{"formula": "HfTi5N4", "sg": "P-1, triclinic", "case": "O substituting for N (ON) (next to 1 Hf and 5 Ti), 1 in 12", "xc": "DFT-PBEsol", "ΔE_sub [eV]": -1.13}
{"formula": "Al5PSb4", "sg": "Imm2, orthorhombic", "xc": "DFT-PBEsol", "polycrystalline P-wave velocity [km/s]": 5.016, "isotropic aggregate V_S [km/s]": 2.802, "Debye temperature from elastic constants [K]": 308.5}
{"formula": "La8SiGe5", "sg": "I-4, tetragonal", "xc": "DFT-r2SCAN", "cell length a [angstrom]": 9.393, "cell length c [angstrom]": 9.384}
{"formula": "IrPt3Si4", "sg": "Pm", "xc": "DFT-HSE06", "remark": "doubtful: it includes the strain energy of another functional's geometry", "enthalpy of formation [eV per atom]": -0.86}